{"formula": "cuprite (copper(I) oxide)", "case": "N replacing O, charge -1, Td symmetry, local vibrational mode: the only one, 3-fold degenerate", "xc": "DFT (r2SCAN)", "remark": "its lab check passed, but had no case like this", "harmonic vibrational frequency [cm-1]": 703, "harmonic vibrational frequency with the defect's ¹⁴N replaced by ¹⁵N [cm-1]": 685}
{"formula": "diamond cubic silicon", "sg": "Fd-3m, #227", "case": "complex formed by O at an interstitial site and a substitutional N dopant, charge -1, C1 symmetry, local vibrational mode: the 2nd highest of 4", "xc": "RPBE at r2SCAN's lattice", "harmonic wavenumber for a supercell of 64 lattice sites with single-k-point sampling [cm-1]": 747}
{"formula": "amorphous SiO2 with 4.1 OH per nm²", "case": "band of the Si-O stretch of OH bonded to Si (mixed with the motion of the slab's own bonds; bend of OH bonded to Si; 6 modes per cell) at the reacting site before the step O-H* + O-MoCl4* → (O)2MoCl3* + HCl (earlier: MoCl5 binds at O-H and loses Cl as HCl), 1.5 nm² cell", "xc": "DFT-PBEsol", "remark": "such values missed their lab check in r2SCAN+rVV10; one small patch, and a learned potential made the glass", "intensity-weighted centroid of the harmonic frequencies [cm-1]": 981}
{"formula": "gaseous TiHCl", "case": "name: chlorohydridotitanium", "xc": "ωB97X-D3(BJ)", "vibrational wavenumber in the harmonic approximation (mode 1 out of 3, lowest first) [cm-1]": 291, "vibrational wavenumber in the harmonic approximation (mode 2 out of 3, lowest first) [cm-1]": 423, "vibrational wavenumber in the harmonic approximation (mode 3 out of 3, lowest first) [cm-1]": 1619}
{"formula": "beta-Si3N4", "sg": "P63/m", "case": "interstitial O next to interstitial O, charge 0, C1 symmetry, local vibrational mode: the highest of 2 found about its light atoms, mainly a stretch of N-N", "xc": "RPBE at r2SCAN's lattice", "remark": "further local modes may be missing", "harmonic vibrational frequency [cm-1]": 1539}
{"formula": "bare Ru(0001)", "case": "gain peak (mostly the wag of CH2 bonded to C and S) in the infrared difference spectrum (after less before, reacting groups only, field normal to the surface, 20 cm-1 line width) of the step EtSH → SEt* + H* (EtSH dissociates at a bond to H), 1.0 nm² cell", "xc": "r2SCAN+rVV10", "remark": "such values missed their lab check in r2SCAN+rVV10; the product may have lower forms", "harmonic frequency [cm-1]": 1238}
{"formula": "clean Si0.25Ge0.75(001)-2×1", "case": "band of the bend of SiH bonded to two Cl and Si (the higher in wavenumber of 2 such; one mode per cell) at the reacting site after the step SiH2Cl2(g) → SiHCl2* + H* (at the two atoms of one dimer (bare Si and bare Si)), 2.5 nm² cell", "xc": "DFT-PBEsol", "remark": "the product may have lower forms", "harmonic frequency [cm-1]": 736}
{"formula": "m-zirconium dioxide", "case": "complex formed by H at an interstitial site and Mg replacing Zr, charge -1, C1 symmetry, local vibrational mode: the 2nd highest of 2, a bend or wag of H across its bond to O", "xc": "PBEsol at r2SCAN's lattice", "harmonic vibrational frequency [cm-1]": 1146}